Compound & Space group & System & Theory & Remark & Net spin moment of the cell [μB] & Largest spin moment on one atom [μB] \\
\hline
Hg$_5$ZnTe$_6$ & P3m1, trigonal & neutral missing Hg atom (site 5 of 5), 48-site supercell & DFT (r2SCAN) & doubtful: the moment doesn't fit the electron count, so bands are partly filled on this k-mesh & 1.27 & 0.089 \\
H2MnPCO6 & C2/m & Pt substituting for Mn, 1 in 4 & DFT (r2SCAN) & - & 17 & 4.448 \\
LiNbO$_2$ & P6$_3$/mmc, hexagonal & Re at the Nb position, substituted fraction x = 1/8 & TASK & - & 2 & 0.883 \\
SrAl$_4$O$_7$ & C2/c, monoclinic & Rb at the Sr position, substituted fraction x = 1/4 & DFT (r2SCAN) & - & 1 & 0.444 \\